Calculated properties

At the r²SCAN+rVV10 level, the (321) surface of beta-Ti3Au (Pm-3n) shows a γ_surf of 2.4 J/m².